Calculated properties

| formula | space group | system | theory | result |
|---|---|---|---|---|
| trigonal ordered WVS2.5Te1.5 | P3m1 | neutral W vacancy (next to 6 Te), 36-atom simulation cell | BEEF-vdW | density of states within about 0.4 eV of the Fermi level 0.455 states/eV per atom; spin polarisation near the Fermi level -16.70 %; net spin moment of the cell 5.241 μB; largest spin moment on one atom 0.959 μB |
| Ag3GaBi3S8 | R-3m | neutral O interstitial, 30-atom cell | DFT (LDA) | density of states within about 0.4 eV of the Fermi level 0.290 states/eV per atom |
| orthorhombic La2RuFeSi4 | Amm2 | neutral Fe antisite on the Si site (site 2 of 4), 32-atom simulation cell | hybrid DFT (HSE06) | density of states within about 0.4 eV of the Fermi level 0.325 states/eV per atom; spin polarisation near the Fermi level 20.03 %; net spin moment of the cell 11.34 μB; largest spin moment on one atom 3.031 μB |
| SrCaGe2N2 | P21/m | - | DFT (r2SCAN) | density of states within about 0.4 eV of the Fermi level 0.178 states/eV per atom |